{"compound": "Ni6InSb", "space_group": "I4/mmm", "method": "r2SCAN", "formation enthalpy [eV atom⁻¹]": -0.07}
{"compound": "Nd₂NiAs₂ (neodymium nickel arsenide)", "space_group": "No. 115", "method": "PBE", "D_calc [g/cm3]": 7.12, "decomposition energy (negative if stable) [meV per atom]": 88, "N(EF) [per eV per atom]": 0.19}
{"compound": "NbSn2", "space_group": "Fddd", "system": "(001) surface", "method": "r2SCAN+rVV10", "surface energy [J/m²]": 1.26}
{"compound": "ClFeO", "space_group": "No. 164", "method": "r2SCAN+rVV10", "D_calc [g/cm3]": 3.72, "E_coh per atom [eV atom⁻¹]": 4.35, "measured": "ClFeO (Pmmn): density = 3.606 g/cm³ (single crystal, X-ray density)"}
{"compound": "Ca₂ErH₃ (calcium erbium hydride)", "space_group": "No. 156", "system": "face: (0 0 1)", "method": "r2SCAN, with faces that a learned potential relaxed and DFT didn't", "nanoparticle formation energy ΔEf at a size of 5 nm, using slab models relaxed only with a machine-learned interatomic potential [eV atom⁻¹]": -0.397}
{"compound": "Ni-Cu-Al compound NiCuAl₂", "space_group": "No. 123", "method": "r2SCAN", "formation enthalpy [eV atom⁻¹]": -0.47}
{"compound": "LaRh2Si2", "space_group": "I4/mmm", "method": "r2SCAN+rVV10", "formation enthalpy [eV atom⁻¹]": -1.13}
{"compound": "LaNiIn", "space_group": "P-62m", "method": "r2SCAN", "mean atomic volume [A^3/atom]": 22.4}